DFT results

compound & system & method & remark & result \\
\hline
otherwise clean Si (001)-2×1 surface with −3.0% in-plane lattice strain & reaction SiH2Cl* → SiHCl* + H* (decomposition of an adsorbed fragment; the group's H moves to a surface Si atom that is two bonds from its site, and its Si atom bonds to a surface Si atom that is two bonds from its site) at the two atoms of one dimer (Si-SiH2Cl and Si-Cl), A = 2.22 nm² per surface cell & transition-state theory on HSE06-D3(BJ)//r2SCAN+rVV10 & r2SCAN+rVV10 missed its lab check on barriers; a state with two lone dangling bonds may have a lower, spin-polarized form; the saddle may be that of another motion & decadic logarithm of the kinetic constant for passing over the barrier, k in s⁻¹, at 400 °C 3.5; decadic logarithm of the kinetic constant for passing over the barrier, k in s⁻¹, at 600 °C 5.6; decadic logarithm of the kinetic constant for passing over the barrier, k in s⁻¹, at 800 °C 6.8; decadic logarithm of the kinetic constant for passing over the barrier, k in s⁻¹, at 1000 °C 7.7 \\
Si(001)-(2×1), bare except at the reaction site & reaction F* + H* → HF(g) (recombinative desorption) at neighbouring atoms of two dimers in one row (Ge-F and Ge-H), A = 2.36 nm² per surface cell & transition-state theory on rev-vdW-DF2//r2SCAN+rVV10 & r2SCAN+rVV10 missed its lab check on barriers; a state with two lone dangling bonds may have a lower, spin-polarized form & decadic logarithm of the kinetic constant for passing over the barrier, k in s⁻¹, at 400 °C 4.6; decadic logarithm of the kinetic constant for passing over the barrier, k in s⁻¹, at 600 °C 6.6; decadic logarithm of the kinetic constant for passing over the barrier, k in s⁻¹, at 800 °C 7.8; decadic logarithm of the kinetic constant for passing over the barrier, k in s⁻¹, at 1000 °C 8.7 \\
bare Mo(110) & reaction TiCl2* → TiCl* + Cl* (further dissociation; following TiCl4 → TiCl3* + Cl* and then TiCl3* → TiCl2* + Cl*; the grafted Ti is bonded to four Mo of the surface), 1.12 nm² cell & transition-state theory on rev-vdW-DF2//r2SCAN+rVV10 & not checked against measurements & log₁₀ of the first-order rate constant for crossing the barrier from the start of the path, in s⁻¹, at 100 °C 7.2; log₁₀ of the first-order rate constant for crossing the barrier from the start of the path, in s⁻¹, at 200 °C 8.4; log₁₀ of the first-order rate constant for crossing the barrier from the start of the path, in s⁻¹, at 300 °C 9.1; log₁₀ of the first-order rate constant for crossing the barrier from the start of the path, in s⁻¹, at 400 °C 9.6 \\
clean GaN(000-1) with a 2×2 Ga-adatom reconstruction & reaction N2H4(g) → N2H3* + H* (dissociative adsorption; N2H3 goes to the Ga adatom and H to the N rest atom) at an adatom and the nearest rest atom (bare Ga and bare N), A = 1.05 nm² per surface cell & transition-state theory on HSE06-D3(BJ)//r2SCAN+rVV10 & r2SCAN+rVV10 missed its lab check on barriers & log10 of the rate coefficient in s⁻¹ for crossing the barrier out of the adsorbed state at 700 °C 11.1; log10 of the rate coefficient in s⁻¹ for crossing the barrier out of the adsorbed state at 900 °C 11.4; log10 of the rate coefficient in s⁻¹ for crossing the barrier out of the adsorbed state at 1100 °C 11.7 \\
(2×1)-reconstructed Ge(100) carrying one Cl on every dimer atom & etch step (*Ge)GeCl3 → *GeCl + GeCl2(g) (GeCl2 leaving; once the site has reacted with 2 HCl), surface area of 1.28 nm² per cell & transition-state theory on r2SCAN+rVV10 & this method missed its lab check on barriers; includes the strain of a crowded layer & decimal logarithm of the rate constant for surmounting the barrier (s⁻¹) at T = 25 °C -3.4; decimal logarithm of the rate constant for surmounting the barrier (s⁻¹) at T = 250 °C 3.8; decimal logarithm of the rate constant for surmounting the barrier (s⁻¹) at T = 600 °C 7.6 \\
hydroxylated β-Ga2O3(010), with 5.8 terminal OH and 5.8 bridging OH per nm² & reaction O-H* + TiCl4 → O-TiCl3* + HCl (first ligand exchange), 1.37 nm² cell & transition-state theory on RPBE//r2SCAN+rVV10 & r2SCAN+rVV10 missed its lab check on barriers; other bonds change too; the products lie above the transition state & log10 of the rate coefficient in s⁻¹ for the barrier crossing out of an intermediate at 100 °C 6.9; log10 of the rate coefficient in s⁻¹ for the barrier crossing out of an intermediate at 200 °C 8.1; log10 of the rate coefficient in s⁻¹ for the barrier crossing out of an intermediate at 300 °C 8.8; log10 of the rate coefficient in s⁻¹ for the barrier crossing out of an intermediate at 400 °C 9.4 \\
hydroxylated α-cristobalite SiO2(101) (4.9 OH/nm², single silanols) & etch step (*O)3SiF + H2O(g) + H2O(g) → (*O)2SiF(OH) + *OH + H2O(g) (H2O breaking the Si-O back bond, with a second H2O as the proton's relay), simulation cell of 1.63 nm² & transition-state theory on RPBE//r2SCAN+rVV10 & r2SCAN+rVV10 missed its lab check on barriers; the products lie above the transition state & common logarithm of the rate coefficient in s⁻¹ for crossing the barrier from the adsorbed state at 25 °C -16.8; common logarithm of the rate coefficient in s⁻¹ for crossing the barrier from the adsorbed state at 250 °C -5.0; common logarithm of the rate coefficient in s⁻¹ for crossing the barrier from the adsorbed state at 600 °C 1.2 \\
a-HfO2 surface, no adsorbates & etch step Cl2(g) → Cl (on 1 Hf and 1 O) + Cl (on 1 Hf) (Cl2 breaking its Cl-Cl bond), surface area of 1.19 nm² per cell & transition-state theory on r2SCAN+rVV10 & not checked against measurements; one patch of a glass that a learned potential made & log10 of the unimolecular rate constant in s⁻¹ at 25 °C, adsorbed state to transition state 11.2; log10 of the unimolecular rate constant in s⁻¹ at 250 °C, adsorbed state to transition state 11.6; log10 of the unimolecular rate constant in s⁻¹ at 600 °C, adsorbed state to transition state 11.8 \\
hydroxylated α-Al2O3(0001) surface (15.3 bridging OH nm⁻²) & reaction O-H* + SiH3(NSi2H6) → O-SiH3* + disilazane (first ligand exchange), A = 1.37 nm² per surface cell & transition-state theory on r2SCAN+rVV10 & this method missed its lab check on barriers & log10 of the rate coefficient in s⁻¹ for crossing the barrier out of the adsorbed state at 100 °C 2.4; log10 of the rate coefficient in s⁻¹ for crossing the barrier out of the adsorbed state at 200 °C 4.4; log10 of the rate coefficient in s⁻¹ for crossing the barrier out of the adsorbed state at 300 °C 5.6; log10 of the rate coefficient in s⁻¹ for crossing the barrier out of the adsorbed state at 400 °C 6.5 \\
clean GaAs(001)-β2(2×4) & reaction AsH3(g) → AsH2* + H* (dissociative adsorption) at the two atoms of one dimer (bare As and bare As), the dimer is a top one, 2.55 nm² cell & transition-state theory on r2SCAN+rVV10 & this method missed its lab check on barriers; a higher saddle may lie on the way; the adsorbed state is at another site & log10 of the rate coefficient in s⁻¹ for crossing the barrier out of the adsorbed state at 400 °C -3.7; log10 of the rate coefficient in s⁻¹ for crossing the barrier out of the adsorbed state at 550 °C -0.6; log10 of the rate coefficient in s⁻¹ for crossing the barrier out of the adsorbed state at 700 °C 1.6 \\
bare AlN(10-10) & etch step Br2(g) → Br (on 1 Al and 1 N) + Br (on 1 Al) (Br2 breaking its Br-Br bond), 0.93 nm² cell & transition-state theory on rev-vdW-DF2//r2SCAN+rVV10 & not checked against measurements; a lower path may exist & common logarithm of the rate coefficient in s⁻¹ for crossing the barrier from the adsorbed state at 25 °C 11.0; common logarithm of the rate coefficient in s⁻¹ for crossing the barrier from the adsorbed state at 250 °C 11.6; common logarithm of the rate coefficient in s⁻¹ for crossing the barrier from the adsorbed state at 600 °C 11.9 \\
β-Si3N4(0001) with a mixed termination of 6.0 OH nm⁻² and 6.0 NH nm⁻² & etch step (*N)2SiF2 + HF(g) + NH3(g) → (*N)SiF3 + *NH + NH3(g) (HF breaking the Si-N back bond, with NH3 as the proton's relay; once the site has reacted with 1 HF; the site also has a dative bond to *NH2), simulation cell of 1.50 nm² & transition-state theory on r2SCAN+rVV10 & this method missed its lab check on barriers; a higher saddle may lie on the way; a lower adsorbed state, with the proton already passed, may exist; a lower path may exist; a proton is already shared or passed in the adsorbed state; the saddle covers only a later part of the step; the surface is metastable, as it has a lower form & common logarithm of the rate coefficient in s⁻¹ for crossing the barrier from the adsorbed state at 25 °C -16.4; common logarithm of the rate coefficient in s⁻¹ for crossing the barrier from the adsorbed state at 250 °C -3.9; common logarithm of the rate coefficient in s⁻¹ for crossing the barrier from the adsorbed state at 600 °C 2.8 \\